According to HSE06, tetragonal Ba$_4$Bi$_2$Te in I-42d has a theoretical direct gap E$_g$^dir of 1.45 eV.
According to r2SCAN, rhombohedral BiScO$_3$ in R3c has an incompressibility of 84 GPa.
According to r2SCAN+rVV10, trigonal BaPr$_2$Se$_3$ in P-3m1 (remark: 4f moments left out) has a net spin moment of 0.00 μB/atom.
At the HSE06, with r2SCAN's spin-orbit correction level, MoO3 in P21 (wavelength: 355, thickness: 2000, diameter: 50, bias: 3, gap: HSE06, bands: semilocal) shows a theoretical bandgap of the photodiode absorber of 2.81 eV.
According to r2SCANh, of the electrons alone, at long wavelengths, NdWBO6 in P21 has a birefringence magnitude of 0.063 and a refractive index of 1.915.
According to r2SCAN, cubic LiAu$_7$ in Fm-3m has a mass per unit volume of 16.84 g cm⁻³, a formation energy with respect to competing phases of 14 meV/atom, an E$_{coh}$ of 3.36 eV atom⁻¹ and a D(E$_F$) of 0.26 per eV per atom.
According to G0W0@r2SCAN, trigonal IrTe$_2$ has a τ$_e$ at 2 eV (G₀W₀) of 13.3 fs, a G0W0 electron inelastic scattering length at 2 eV of 7.8 nm, a G0W0 electron inelastic scattering length at 5 eV of 2.2 nm, a G0W0 quasiparticle lifetime of holes 2 eV below the Fermi level of 3.6 fs and a G0W0 hole inelastic mean free path at 2 eV of 1.0 nm.
At the r2SCAN+rVV10 level, tetragonal Be$_3$P$_2$ in I-42d shows a net spin moment of 0.00 μB/atom.